When the recoil ejection of H from the surface of (110) face of silicon with every top atom singly terminated by hydrogen and a subsequent HCl loading of 3.2 nm⁻² (kick along the outward normal to the H atom, which has 1 H-Si bond to the surface and lies 0.97 Å below the highest atom, 1.25 nm² cell at 0 K, one trajectory after a recoil of 4.168 eV) is calculated with r2SCAN molecular dynamics, the rise of the H (at 1.95 fs) is 0.54 Å, the rise of the H (at 4.18 fs) is 1.06 Å, the rise of the H (at 7.2 fs) is 1.55 Å, the rise of the H (at 11.71 fs) is 2.01 Å, the rise of the H (at 19.15 fs) is 2.51 Å and the rise of the H (at 29.19 fs) is 3.07 Å.
We ran r2SCAN+rVV10 on a 5-atom Pd cluster on bare rutile TiO2(110) (lowest form found, unreacted with the surface) (remark: this method missed its lab check; depends on the slab's thickness) and found that its binding energy per atom against isolated adatoms (positive if bound) is 1.04 eV, its energy to detach one atom as an isolated adatom is 1.78 eV, its binding energy per atom against free atoms (positive if bound) is 3.04 eV and its energy to split into adsorbed clusters of 3 and 2 atoms is 2.46 eV.
When a surface O atom (bonded to Si, and to Ge of the adsorbate; level with the adsorbate-free surface's top heavy atom; one of 2 alike) beside the adsorbed product of the step O-H* + O-GeCl3* → (O)2GeCl2* + HCl (earlier: GeCl4 binds at O-H and loses Cl as HCl) on amorphous SiO2 surface at a coverage of 4.1 OH per nm² (coverage 0.69 per nm²) is calculated with r2SCAN on r2SCAN+rVV10 geometries (remark: one small patch, and a learned potential made the glass; the surface is metastable, as it has a lower form; the product may have lower forms), the Bader charge of O (ground state) is -1.43 e, the Bader charge of O (with the core hole, counting its charge) is -0.81 e and the range of the initial-state O 1s shifts over the like atoms (highest less lowest) is 0.07 eV.
We ran PBEsol on HSE06 geometries on a La(Hf)-Y(Hf) pair in ordered Hf0.5Zr0.5O2 (Pc) (polar orthorhombic phase, Hf and Zr in alternate (001) planes, charge -1, spin 1/2, about C1 symmetry, nucleus: O with 2 Hf at 2.05 to 2.14 Å and 1 Zr at 2.16 Å, 4.58 Å from the atom with the most spin) (remark: this charge is never the stable one) and found that its isotropic ¹⁷O hyperfine coupling a is -3.23 MHz, its axial ¹⁷O hyperfine coupling b (A∥ = a + 2b) is -7.60 MHz, its quadrupole coupling eQVzz/h of ¹⁷O is 1.08 MHz and its net spin on the atom (in its Voronoi cell) is 0.048 electrons.
When Re diffusion by exchange with a vacancy in NbSi2 (P6222) (on Nb's site, paired with a vacancy of Nb) is calculated with RPBE on r2SCAN geometries (remark: not checked against measurements; activation energies built on it missed their lab check), the migration barrier (along [001]) is 5.01 eV, the upper bound on the migration barrier (in all three dimensions) is 5.16 eV and the top of the highest hop in which the guest moves (above the lowest guest-vacancy pair) is 5.00 eV.
We ran r²SCAN on a W(Hf)-V(O) pair in baddeleyite-type HfO2 (on the O site with 4 Hf neighbours at a mean 2.20 Å, net spin 1 μB at charge +1 and 2 μB at charge 0) (remark: such values missed their lab check) and found that its relaxation energy (charge +1, from the geometry of charge 0) is 0.80 eV, its Huang Rhys factor (charge +1, from the geometry of charge 0) is 18, its effective phonon energy (charge +1, along the +1/0 configuration coordinate) is 35 meV, its relaxation energy (charge 0, from the geometry of charge +1) is 0.80 eV, its Huang Rhys factor (charge 0, from the geometry of charge +1) is 19 and its effective phonon energy (charge 0, along the +1/0 configuration coordinate) is 34 meV.
When Ce on Al's site in wurtzite AlN (P63mc) (charge +1) is calculated with PBEsol (partly with r2SCAN force constants) + T-matrix (remark: not checked against measurements; the defect's scattering is probably a little low; a charged defect's resonance can depend on the cell's size), the lowest resonant phonon-scattering frequency (sharp or broad, from the scattering phase shifts) is 2.4 THz.
When the etch step (*N)2SiF2 + HF(g) + NH3(g) → (*N)SiF3 + *NH + NH3(g) (HF breaking the Si-N back bond, with NH3 as the proton's relay; once the site has reacted with 1 HF; the site also has a dative bond to *NH2) on β-Si3N4(0001) with 6.0 F and 6.0 NH per nm² (1.50 nm² cell) is calculated with r2SCAN+rVV10 (remark: other bonds change too), the length of the new Si-F bond in the product is 1.58 Å and the length of the new N-H bond in the product is 1.02 Å.
We ran r2SCAN+rVV10//rev-vdW-DF2 on the reaction Ru(Me-amd)2(CO)2* + O* → Ru(Me-amd)(CO)2* + CH3NC(CH3)(O)NCH3* on Ru(0001) precovered with 7.5 O per nm² (1.59 nm² cell, Me-amd: N,N'-dimethylacetamidinate) (remark: the same calculation in rev-vdW-DF2 missed its lab check on clean surfaces' barriers; the barrier may be far too high, as the path may not begin at the reactant's lowest pose; the barrier may be too low, as DFT didn't follow the whole path; a lower path may have been missed; only an estimate, as no saddle converged) and found that its activation barrier from the separately adsorbed reactants is 4.47 eV.
When tungsten-doped Zn2SnO4 (P4122) (W on 3.12% of Zn sites, 7.7 × 10²⁰ W atoms per cm³) (periodic array of neutral dopants, site beside 6 O, at the undoped r2SCAN lattice, site symmetry 2, no spin-orbit coupling) is calculated with TASK on r2SCAN geometries (remark: the same calculation in HSE06 missed its lab check), the optical effective mass along c (undoped host with as many electrons in rigid bands) is 0.421 m_e and the optical effective mass perpendicular to c (undoped host with as many electrons in rigid bands) is 0.414 m_e.
We ran RPBE ΔSCF on r2SCAN+rVV10 geometries on an Al atom (in AlCl2; bonded to 2 Cl, and to 4 W of the surface) of the adsorbed product of the step AlCl3 → AlCl2* + Cl* on clean W(110) (coverage 0.88 per nm²) (remark: its lab check passed, but had no case like this; its calibration, in a metal, may not carry over; the product may have lower forms) and found that its core-level Al 2p3/2 binding energy (from the Fermi level, calibrated to one measured line) is 73.00 eV.
When an O atom (bonded to 2 Ga; 3.88 Å from the defect) at interstitial H (charge -1; as H on metal; nearest metals Ga at 1.5 Å, Ga at 2.6 Å, Ga at 3.4 Å, Ga at 3.4 Å and Ga at 3.5 Å) in amorphous Ga2O3 is calculated with r²SCAN (remark: such values missed their lab check; a learned potential made the glass; usually not the lowest form at this charge), the quadrupole coupling C_Q of ¹⁷O is -6.58 MHz and the field-gradient asymmetry η is 0.33.
We ran r2SCAN+rVV10 on the reaction O-H* + (O)2ZrCl2* → (O)3ZrCl* + HCl (later ligand exchange; following O-H* + ZrCl4 → O-ZrCl3* + HCl and then O-H* + O-ZrCl3* → (O)2ZrCl2* + HCl; the grafted Zr is bonded to two O and one OH of the surface) on hydroxylated α-Al2O3(0001) with 15.3 bridging OH/nm² (1.37 nm² cell) (remark: this method missed its lab check on barriers; a higher saddle may lie on the way; other bonds change too; the products lie above the transition state; the saddle covers only part of the step) and found that its activation barrier is 1.21 eV and its overall barrier (largest rise from any state to a later one, desorption included) is 1.59 eV.
When Hf at the Σ9 (221)[1-10] symmetric tilt grain boundary in bcc Mo (substituting on the most open Mo site, one solute atom per 0.89 nm²) is calculated with r²SCAN (remark: this method missed its lab check), the segregation energy from a substitutional site in bulk Mo (negative if bound) is -1.23 eV.
When one Ar atom in Zr2Al2O7 (amorphous) (at one cell's lowest site, centred 1.25 Å from the nearest atom of the undisturbed glass, closest contact Ar to Al 2.37 Å) is calculated with rev-vdW-DF2 on r2SCAN+rVV10 geometries (remark: not checked against measurements; a learned potential made the glass; bonds of the glass change), the solution energy (from the free gas, negative if bound) is 3.13 eV.
We ran ωB97X-D3(BJ) on the reactant complex of the gas-phase protolysis Al(CH3)2(NH2) + NH3 → Al(CH3)(NH2)2 + CH4 (singlet) and found that its entropy at 298 K and 1 bar relative to the separated reactants is -130.9 J/(mol K) and its total Hirshfeld charge on the first reactant's atoms is -0.30 e.